GGA-PBE predicts that Cu$_2$B$_3$S$_2$ (space group I4/m, no. 87) has a calculated density of 3.32 g/cm^3, an E$_{hull}$ (compound itself excluded from the hull) of 140 meV/atom, an E$_{coh}$ per atom of 4.62 eV/atom and a density of states at the Fermi level of 0.50 per eV per atom.